First-principles data

When FeV₃O₈ (space group P1̄) is calculated with r2SCAN+U shifted to the HSE06 gap, the n(0) is 2.42, the ion-clamped dielectric constant is 5.86, the index of refraction n for 589 nm light is 2.66, the Δn (long-wavelength limit) is 0.239, the optical birefringence at 589 nm is 0.333 and the photon energy hν at the 1 per micron onset of direct absorption is 2.37 eV.
When CePmCl₅ (space group P2₁/m) is calculated with r2SCAN+U shifted to the HSE06 gap, the n(0) is 2.15, the ion-clamped dielectric constant is 4.63, the index of refraction n for 589 nm light is 1.82, the Δn (long-wavelength limit) is 0.485, the optical birefringence at 589 nm is 0.782 and the photon energy hν at the 1 per micron onset of direct absorption is 1.50 eV.
We ran r2SCAN+U shifted to the HSE06 gap on CaNi2O4 (space group C2/m) and found that its n(0) is 2.40, its ion-clamped dielectric constant is 5.75, its index of refraction n for 589 nm light is 2.76, its Δn (long-wavelength limit) is 0.104, its optical birefringence at 589 nm is 0.333 and its photon energy hν at the 1 per micron onset of direct absorption is 2.01 eV.
We ran r2SCAN shifted to the HSE06 gap on Rb₄Ac₃InO₈ (space group R3̄m) and found that its n(0) is 1.87, its ion-clamped dielectric constant is 3.51, its index of refraction n for 589 nm light is 1.92, its Δn (long-wavelength limit) is 0.075, its optical birefringence at 589 nm is 0.088 and its Abbe value is 24.